bare monoclinic HfO2(-111), reaction NH3 → NH2* + H* (dissociative adsorption), 1.31 nm² cell by r2SCAN+rVV10 (remark: charges from the smooth valence density) => effective Bader charge at the TS geometry of the Hf atom taking part in the reaction 2.66 e, effective Bader charge at the TS geometry of the O atom taking part in the reaction -1.32 e, effective Bader charge at the TS geometry of the N atom taking part in the reaction -1.37 e, effective Bader charge at the TS geometry of the H atom taking part in the reaction 0.62 e